| Compound | Symmetry | Theory | Remark | Mixing energy relative to Ir2PdGa3 and Ir2PdIn3 in the P4/mmm structure [meV per atom] |
|---|---|---|---|---|
| Ir4Pd2InGa5 | I4/mmm, tetragonal | AM05 | doubtful: it includes the strain energy of another functional's geometry | 30.61 |